crystal, system, functional, remark, result
"AlN(10-10), with one NH2 on each top Al and one H on each top N", "band of the Al-N stretch of NH2 bonded to Al and Hf (one mode per cell) at the reacting site after the step N-H* + HfCl4 → N-HfCl3* + HCl, 0.9 nm² cell", r2SCAN+rVV10, "not checked against measurements; noisy force constants; the product may have lower forms; less sure, as it couples to atoms that were held", IR intensity per cell with the field normal to the surface 22 km/mol
H/Si(110) (H-capped everywhere but the reacting site), "band of the Si-H stretch of SiH bonded to three Si (one mode per cell) at the reacting site after the step SiH3* → SiH* + H2(g) (at two bonded surface atoms (Ge-SiH3 and Ge-H)), cell area 1.3 nm²", rev-vdW-DF2, not checked against measurements; the product may have lower forms, IR intensity per cell with the field normal to the surface 4.9 km/mol
(101)-oriented alpha-cristobalite SiO2 with 4.9 Q3 Si-OH surface sites per nm², "band of the Si-O stretch of OH bonded to Hf and Si (mixed with the motion of the slab's own bonds; one mode per cell) at the reacting site before the step O-HfCl3* + H2S → O-HfCl2(SH)* + HCl (earlier: HfCl4 binds at O-H and loses Cl as HCl), cell area 1.6 nm²", GGA-PBEsol, "not checked against measurements; less sure, as it couples to atoms that were held", IR intensity per cell with the field normal to the surface 47 km/mol
(0001) surface of β-Si3N4 bearing 6.0 NH2 and 6.0 NH per square nanometer, "band of the scissor of NH2 bonded to Si (2 modes per cell) at the reacting site after the step N-H* + HfCp(NMe2)3 → N-Hf(C5H5)(NMe2)2* + HNMe2, cell area 1.5 nm²", r2SCAN+rVV10, not checked against measurements; the product may have lower forms, IR intensity per cell with the field normal to the surface 26 km/mol
H/Ge(110) (H-capped everywhere but the reacting site), "band of the Si-H stretch of SiH3 bonded to Si (2 modes per cell) at the reacting site after the step Si2H6(g) → Si2H5* + H* (at two bonded surface atoms (bare Ge and bare Ge)), cell area 1.4 nm²", rev-vdW-DF2, not checked against measurements; the product may have lower forms, IR intensity per cell with the field normal to the surface 66 km/mol
bare Co(0001), "band of the rock of CH2 bonded to C and S (mixed with the rock of CH3 bonded to C; one mode per cell) at the reacting site after the step EtSH → SEt* + H* (EtSH dissociates at a bond to H), 0.8 nm² cell", r2SCAN+rVV10, not checked against measurements; the product may have lower forms, IR intensity per cell with the field normal to the surface 0.0 km/mol
hydroxyl-terminated bixbyite In2O3(111) with 3.4 bridging OH groups per square nanometer, "band of the In-O stretch of OH bonded to Hf and In (mixed with the skeletal bend at Hf bonded to three Cl and two O; skeletal bend at OH bonded to three In; one mode per cell) at the reacting site after the step O-H* + HfCl4 → O-HfCl3* + HCl, cell area 1.8 nm²", rev-vdW-DF2, "not checked against measurements; noisy force constants; the product may have lower forms; less sure, as it couples to atoms that were held", IR intensity per cell with the field normal to the surface 12 km/mol
"hydroxylated monoclinic HfO2(-111), with 2.3 terminal OH and 2.3 bridging OH per nm²", "band of the O-H stretch of hydrogen-bonded OH bonded to two Hf (the 2nd highest in wavenumber of 3 such; one mode per cell) at the reacting site after the step (O)2HfCl2* + H2O → (O)2HfCl(OH)* + HCl (earlier: HfCl4 binds at O-H and loses Cl as HCl, then the grafted group loses Cl as HCl to another O-H), 1.3 nm² cell", GGA-PBEsol, "not checked against measurements; the product may have lower forms; rough, from few k-points", in-plane IR intensity per cell (x + y) 2100 km/mol